Compound	System	Method	Remark	Mean Br-Ta ICOHP (added Br bonded to 1 Ta) [eV]	Mean Br-Ta bond order ICOBI (added Br bonded to 1 Ta)
restructured amorphous Ta2O5 bearing OH groups, of which 0.8 per nm² have been replaced with bromine	periodic surface cell, 1.27 nm² in area	r²SCAN+rVV10	from a provisional projection; one patch of a glass that a learned potential made; the starting surface has a lower form	-3.57	0.63